DFT results

Compound, System, Theory, Remark, Result
gaseous Hf(NCO), name: (isocyanato)hafnium, ωB97M-V//ωB97X-D3(BJ), spin-contaminated, Hf 5d contribution to the orbital from which the electron is removed in vertical ionisation 90 %; proportion of the orbital vacated on vertical ionisation lying outside the occupied shells of the free atoms 10 %; root-mean-square radius of the orbital emptied on vertical ionisation 1.4 Å
gaseous HfCpH, name: (cyclopentadienyl)hydridohafnium, ωB97M-V//ωB97X-D3(BJ), a ground state's spin is unsure; spin-contaminated; a structure keeps a stray imaginary mode, Hf 5d contribution to the orbital from which the electron is removed in vertical ionisation 57 %; Hf 6s contribution to the orbital from which the electron is removed in vertical ionisation 37 %; proportion of the orbital vacated on vertical ionisation lying outside the occupied shells of the free atoms 4 %; root-mean-square radius of the orbital emptied on vertical ionisation 1.7 Å
gaseous Hf(OiPr)3, name: triisopropoxohafnium, ωB97M-V//ωB97X-D3(BJ), -, Hf 5d contribution to the orbital from which the electron is removed in vertical ionisation 54 %; Hf 6s contribution to the orbital from which the electron is removed in vertical ionisation 40 %; proportion of the orbital vacated on vertical ionisation lying outside the occupied shells of the free atoms 4 %; root-mean-square radius of the orbital emptied on vertical ionisation 1.7 Å
gaseous HfCp, name: (cyclopentadienyl)hafnium, ωB97M-V//ωB97X-D3(BJ), spin-contaminated, Hf 5d contribution to the orbital from which the electron is removed in vertical ionisation 70 %; Hf 6s contribution to the orbital from which the electron is removed in vertical ionisation 14 %; C 2p contribution to the orbital from which the electron is removed in vertical ionisation 8 %; proportion of the orbital vacated on vertical ionisation lying outside the occupied shells of the free atoms 7 %; root-mean-square radius of the orbital emptied on vertical ionisation 1.6 Å
gaseous HfCl2(NEtMe), name: dichloro(ethylmethylamido)hafnium, ωB97M-V//ωB97X-D3(BJ), -, Hf 5d contribution to the orbital from which the electron is removed in vertical ionisation 62 %; Hf 6s contribution to the orbital from which the electron is removed in vertical ionisation 32 %; proportion of the orbital vacated on vertical ionisation lying outside the occupied shells of the free atoms 6 %; root-mean-square radius of the orbital emptied on vertical ionisation 1.6 Å
gaseous HfH2Cl, name: chlorodihydridohafnium, ωB97M-V//ωB97X-D3(BJ), -, Hf 5d contribution to the orbital from which the electron is removed in vertical ionisation 68 %; Hf 6s contribution to the orbital from which the electron is removed in vertical ionisation 24 %; proportion of the orbital vacated on vertical ionisation lying outside the occupied shells of the free atoms 8 %; root-mean-square radius of the orbital emptied on vertical ionisation 1.5 Å
gaseous HfI, name: hafnium monoiodide, ωB97M-V//ωB97X-D3(BJ), spin-contaminated, Hf 5d contribution to the orbital from which the electron is removed in vertical ionisation 79 %; Hf 6s contribution to the orbital from which the electron is removed in vertical ionisation 11 %; proportion of the orbital vacated on vertical ionisation lying outside the occupied shells of the free atoms 10 %; root-mean-square radius of the orbital emptied on vertical ionisation 1.4 Å
gaseous HfClBr2, name: dibromochlorohafnium, ωB97M-V//ωB97X-D3(BJ), -, Hf 5d contribution to the orbital from which the electron is removed in vertical ionisation 64 %; Hf 6s contribution to the orbital from which the electron is removed in vertical ionisation 28 %; proportion of the orbital vacated on vertical ionisation lying outside the occupied shells of the free atoms 8 %; root-mean-square radius of the orbital emptied on vertical ionisation 1.6 Å
gaseous HfCl(OMe)2, name: chlorodimethoxohafnium, ωB97M-V//ωB97X-D3(BJ), -, Hf 5d contribution to the orbital from which the electron is removed in vertical ionisation 56 %; Hf 6s contribution to the orbital from which the electron is removed in vertical ionisation 38 %; proportion of the orbital vacated on vertical ionisation lying outside the occupied shells of the free atoms 6 %; root-mean-square radius of the orbital emptied on vertical ionisation 1.7 Å
gaseous HfCp2H, name: bis(cyclopentadienyl)hydridohafnium, ωB97M-V//ωB97X-D3(BJ), -, Hf 5d contribution to the orbital from which the electron is removed in vertical ionisation 68 %; C 2p contribution to the orbital from which the electron is removed in vertical ionisation 13 %; Hf 6s contribution to the orbital from which the electron is removed in vertical ionisation 13 %; proportion of the orbital vacated on vertical ionisation lying outside the occupied shells of the free atoms 4 %; root-mean-square radius of the orbital emptied on vertical ionisation 1.8 Å